DFT results

Compound & Symmetry & Case & Functional & Result & measured \\
\hline
wurtzite BeO & P63mc & temperature: 300 & HSE06 & lattice thermal conductivity in its best direction at 300 K by the Boltzmann equation in HSE06 392.23 W/(m K); mean lattice thermal conductivity with one isotope of each element at 300 K by the Boltzmann equation in HSE06 396.40 W/(m K); share of the heat-carrying phonons' scattering that is by four-phonon collisions at 300 K by the Boltzmann equation in HSE06 5.0 %; free path beyond which half of the heat is carried at 300 K by the Boltzmann equation in HSE06 105.1 nm; lattice thermal conductivity along a at 300 K by the Boltzmann equation in HSE06 392.23 W/(m K); lattice thermal conductivity along b at 300 K by the Boltzmann equation in HSE06 392.23 W/(m K) & thermal conductivity 370 W/(m K) (bromellite, in the basal plane) \\
CsTi$_{4}$Ge$_{2}$Si$_{2}$Te$_{4}$ & Cmm2 & spin-orbit: if heavy & the Boltzmann equation for a metal (r²SCAN, scaled by Ziman's formula, with PBEsol's spin-orbit correction) & phonon-limited resistivity at 77 K by Ziman's formula in r2SCAN, with any correction for spin-orbit coupling 3.23 μΩ cm & - \\
BaSrV$_{2}$O$_{6}$ & P6$_{3}$/mmc & - & r2SCAN & least plasma energy over polarisations 1.45 eV; ratio of the second-greatest to the greatest of the three principal plasma energies 1; share of sunlight that a flat surface absorbs 76 %; transmittance of daylight through a film 10 nm thick 94 %; plasmonic quality −ε1/ε2 at 633 nm 0.00; reflectance at 633 nm 8 % & - \\
CsBa$_{2}$Pd$_{2}$Si$_{15}$ & Imma & - & r2SCAN & shear modulus 37 GPa; Young's modulus 96 GPa & - \\